Simulation summary

crystal  symmetry  theory  result  lab value
NpHTeI  R3m  r2SCAN+rVV10  magnetisation 0.33 T; spin polarisation at Fermi level 96 %  -
BaRu(AsO$_4$)$_2$  P-3  DFT-r2SCAN  magnetisation 0.14 T  -
RbNpF$_6$  R-3  r2SCAN+U  magnetisation 0.17 T  -
Ca$_2$Ni$_3$Rh  R-3m  DFT-r2SCAN  magnetisation 0.046 T; spin polarisation at Fermi level -21 %  -
tricobalt boride (Co$_3$B)  Pnma  DFT-r2SCAN  magnetisation 1.34 T; spin polarisation at Fermi level -62 %  saturation moment per atom = 0.833 μB (Fe3C type)
RbKPaCl$_6$  P-31c  r2SCAN+rVV10  magnetisation 0.037 T  -
CoRh$_4$ZnGa$_2$  P4/mmm  DFT-r2SCAN  magnetisation 0.36 T; spin polarisation at Fermi level -33 %  -
VNiPd$_4$  C2/m  DFT-r2SCAN  magnetisation 0.14 T; spin polarisation at Fermi level 51 %  -
Eu$_2$TlIn$_3$  P3m1  DFT-r2SCAN  magnetisation 0.96 T; spin polarisation at Fermi level 54 %  -
AgMnPuO$_6$  P-31c  r2SCAN+U  magnetisation 0.40 T  -
rhombohedral Rb2CoMnCl6  R-3m  r2SCAN+U  magnetisation 0.094 T  -
ordered W$_{0.75}$Mo$_{0.25}$Cr  P4/mmm  DFT-r2SCAN  magnetisation 0.036 T; spin polarisation at Fermi level -28 %  -
La5Pb3C  P63/mcm  DFT-r2SCAN  magnetisation 0.046 T; spin polarisation at Fermi level -46 %  -
Eu$_2$Ni$_{12}$P$_7$  P-6  DFT-r2SCAN  magnetisation 0.002 T; spin polarisation at Fermi level -5 %  -
ScNb$_2$Pd$_9$  P4/mmm  DFT-r2SCAN  magnetisation 0.073 T; spin polarisation at Fermi level 74 %  -
Rb$_2$Li$_2$RhO$_4$  C2/m  DFT-r2SCAN  magnetisation 0.10 T  -
CsHg2PuCl8  P-1  r2SCAN+rVV10  magnetisation 0.16 T  -
vanadium disulfide (VS$_2$)  R-3m  r2SCAN+rVV10  magnetisation 0.21 T; spin polarisation at Fermi level 40 %  -
LiNpO$_2$(PO$_4$)  P-1  DFT-r2SCAN  magnetisation 0.097 T  -
NpNiSi$_3$  I4mm  DFT-r2SCAN  magnetisation 0.58 T; spin polarisation at Fermi level 45 %  -
CuCo$_2$FeCr$_8$S$_{16}$  R3m  DFT-r2SCAN  magnetisation 0.31 T  -
MnSn2F11  C2  r2SCAN+U  magnetisation 0.26 T  -
V$_{11}$Mo  Immm  DFT-r2SCAN  magnetisation 0.074 T; spin polarisation at Fermi level 10 %  -
Ac$_2$NpO$_6$  Pnnm  DFT-r2SCAN  magnetisation 0.064 T  -
V$_{14}$CrIr  Cmmm  DFT-r2SCAN  magnetisation 0.035 T; spin polarisation at Fermi level 9 %  -
Ni3TiSb2(PO4)6  R3  r2SCAN+U  magnetisation 0.052 T  -
Mg2CoRhSb2  Ibam  DFT-r2SCAN  magnetisation 0.12 T; spin polarisation at Fermi level 32 %  -
europium(III) tungstate (Eu$_2$W$_3$O$_{12}$)  C2/c  DFT-r2SCAN  magnetisation 0.59 T  -
tetragonal Sc4IrBi2  I4/mcm  DFT-r2SCAN  magnetisation 0.067 T; spin polarisation at Fermi level -89 %  -
CdNp4O12  P-1  DFT-r2SCAN  magnetisation 0.17 T  -
Cs$_2$Np$_2$PuTe$_6$  C2/m  r2SCAN+rVV10  magnetisation 0.30 T; spin polarisation at Fermi level 100 %  -
Sc$_3$MgCo$_8$  R3m  DFT-r2SCAN  magnetisation 0.71 T; spin polarisation at Fermi level -59 %  -